Calculated properties

Crystal, Space group, Case, Theory, Theoretical band gap [eV], measured
CsKPtCl3Br3, R3m, "(11-20) surface, 15.0 Å film", HSEsol, 2.76, -
C4Nb2TaTi, P4mm, "(110) slab, 4.4-Å-thick slab", r2SCAN, 0.00, -
rhombohedral molybdenum disulfide, -, -, HSE06, 1.28, -
WC-type niobium nitride, -, "(11-20) slab, 14.8-Å-thick slab", LDA (VWN), 0.00, "bulk NbN (phase not stated): band gap 0 eV (a metal, no gap)"
LaO6ScY2, R3, -, HSE06, 5.77, -
zinc-blende AlP, F-43m, -, HSE06, 2.42, "band gap 2.45 eV (zincblende, 298 K, indirect)"
LaOSbZn, P4/nmm, -, HSEsol, 0.64, -
AuGa, -, "(001)-oriented film, ~13 Å thick, outermost Ga replaced by Zn", LDA, 0.00, -
MoS6W2, Cm, "two-dimensional crystal, 3L", HSE06@PBE, 1.61, -
Cr2NiTe4, C2/m, "(001) slab, 17.9-Å-thick slab", WC, 0.00, -
Rb2CdI4, I4/mmm, -, PBE+D3(BJ), 1.57, -
BrMoTe4, P-1, "two-dimensional crystal, 2L", LDA, 0.78, -
cotunnite-type CaH2, Pnma, "(010) surface, 7.1 Å film", PBEsol+D3(BJ), 2.96, -
calcium nitride hydride (Ca2NH), P-3m1, "(10-10) slab, 6.0-Å-thick slab", vdW-DF-C09, 2.53, -
Rh2O3(II)-type alumina, -, "(100) slab, 7.1-Å-thick slab", HSE06, 5.59, "bulk Al2O3 (sapphire, R-3c): band gap 9.0 eV (300 K)"
Al2GaN4Y, C2/m, "(010) slab, 7.7-Å-thick slab", HSE06, 0.69, -